Calculated properties

ordered In0.4Al0.6As in R3m, +2% biaxial strain in the (0001) plane | GFN1-xTB (tight binding) | average volume per atom 24.1 Å³/atom